{"compound": "Au8InSn2(100)", "space_group": "C2/m, #12", "system": "slab thickness = 14.7 Å", "method": "HSE", "remark": "doubtful", "E_vac − EF [eV]": 4.50}
{"compound": "Pt2B", "space_group": "P6_3/mmc, #194", "system": "Pd_Pt defect, site fraction 1/16", "method": "MACE-MPA-0 (machine-learned potential)", "ΔE_sub [eV]": -0.10}